Computed values

r2SCAN meta-GGA run on orthorhombic Nb2Sn6V4Y [C222] finished: average distance between V and its 10 nearest neighbours = 2.833 Å